DFT (PBEsol) run on Pt₆AgSn (space group P4/mmm, no. 123), Ag-site Mg, 1 in 4 finished: DOS within ~0.4 eV of EF = 0.808 states/eV per atom
HSE06 hybrid DFT run on SbAlTe₃ (space group P2₁/m, no. 11), (010)-oriented surface, 6.1 Å film finished: E_vac − E_VBM = 5.77 eV
r2SCAN-L run on Zr3W3Al2C4 (space group P3m1), neutral W-on-Zr antisite (site 3 of 3), 48-atom cell, from the pure elements (remark: doubtful: it includes the strain energy of another functional's geometry) finished: energy of formation = 2.76 eV
MVS run on NbRuCu₄ (space group F4̄3m, no. 216), Ru-site Pd, 25% Pd finished: DOS within ~0.4 eV of EF = 0.489 states/eV per atom
r2SCAN meta-GGA run on CsLiTlBi (space group R3m, no. 160), (112̄0)-oriented surface, 7.3 Å film finished: E_surf = 0.30 J/m²
DFT-LDA run on TaPt₄ (space group I4/m, no. 87) finished: DOS within ~0.2 eV of EF = 1.040 states/eV per atom
r2SCAN meta-GGA run on CoAl₆Ge₂ (space group P6̄2m, no. 189), (101̄0)-oriented surface, 11.5 Å film finished: average nearest-neighbor distance ⟨dNN⟩ = 2.466 Å, film thickness measured between the outermost atomic centers = 9.858 Å, smallest interatomic separation = 2.398 Å
r2SCAN meta-GGA run on MgScTiS₄ (space group Imma, no. 74), S-site F (next to 1 Mg, 1 Sc and 2 Ti), 6.25% F finished: cell parameter a = 7.426 Å, b = 7.502 Å, cell length c = 10.37 Å, mean distance between the dopant and its 4 nearest neighbours = 2.684 Å, relative variation of the volume per atom = -0.740 %
rVV10 run on AgNCO (space group P21/m), Cr substituting for Ag, 1 in 8 finished: substitution energy E_sub = 0.50 eV
HSEsol run on Yb2Pd2In (space group P4/mbm), Cd substituting for In, 1 in 6 (remark: doubtful) finished: DOS within ~0.4 eV of EF = 0.378 states/eV per atom
DFT (PBEsol) run on Ta7V6 (space group R-3m) finished: wavenumber of the lowest-lying optical phonon at the Brillouin zone centre (negative if imaginary) = 65.35 cm^-1
r2SCAN+D3(BJ) run on NbSe2I2 (space group C2/m), sheet, 1 layer finished: energy of cleavage = 0.24 J/m²
r2SCAN meta-GGA run on Ti₂ZnAl (space group P4/mmm, no. 123), (110)-oriented surface, 9.9 Å film finished: calculated band gap Eg = 0.00 eV
DFT-LDA run on CaZn₁₁ (space group I4₁/amd, no. 141), Zn-site Ag (site 1 of 3), 1 in 22 finished: DOS within ~0.4 eV of EF = 0.208 states/eV per atom
r2SCAN meta-GGA run on SrCaHgP₂ (space group Cmc2₁, no. 36), (010)-oriented surface, 8.3 Å film finished: conduction band minimum below the vacuum level = 1.86 eV
DFT (PBEsol) run on BaPd₂Al₉ (space group P6/mmm, no. 191), Pd-site Pt, 1 in 4 finished: substitution energy E_sub = -0.58 eV
HSE06 hybrid DFT run on BaSr2Ag3O6 (space group C2/m) finished: DOS within ~0.4 eV of EF = 0.130 states/eV per atom, Voigt–Reuss–Hill shear modulus = 49.41 GPa, E_Hill = 126.8 GPa, energy relative to the composition-weighted average of SrAgO₂ and BaAgO₂ in their P4/mmm forms = 6.702 meV atom⁻¹, Poisson's ratio νH in the Hill approximation = 0.283, longitudinal wave speed cL in a polycrystal = 4.995 km s⁻¹
rMS-RPBEl run on Ti₄AuAsN₂ (space group P6̄m2, no. 187), As-site Sn, 1 in 4 (remark: doubtful: it includes the strain energy of another functional's geometry) finished: substitution energy E_sub = 1.57 eV
HSE06+D3(BJ) run on Y₂CI₂ (space group R3̄m, no. 166), C-site Ge, 1 in 7 finished: calculated max. energy gap near EF = 0.938 eV, calculated energy gap between occupied and unoccupied states = 0.938 eV
r2SCAN meta-GGA run on GaAlP₂ (space group P3m1, no. 156), neutral P monovacancy (next to 3 Al and 1 Ga), 36-atom cell finished: net spin magnetization integrated over the cell = 0.997 μB, maximum site-projected spin moment = 0.209 μB
HSE06 hybrid DFT run on ZrU₃S₄Se₄ (space group Pm, no. 6) (remark: doubtful: it includes the strain energy of another functional's geometry) finished: E_form = -1.77 eV per atom
DFT-LDA run on In3Sn (space group I4/mmm), Sb substituting for Sn, 1 in 8 (remark: doubtful) finished: DOS within ~0.4 eV of EF = 0.415 states/eV per atom
HSE12s run on VTaO4 (space group C2/m), neutral Ta-on-V antisite, 36-atom cell finished: calculated max. energy gap near EF = 2.082 eV, calculated energy gap between occupied and unoccupied states = 0.769 eV, net spin magnetization integrated over the cell = 12 μB, maximum site-projected spin moment = 2.198 μB
r2SCAN meta-GGA run on Ti₂RhN (space group R3̄m, no. 166) finished: DOS within ~0.2 eV of EF = 0.769 states/eV per atom, mean Fermi velocity ⟨vF⟩ = 3.128 10⁵ m/s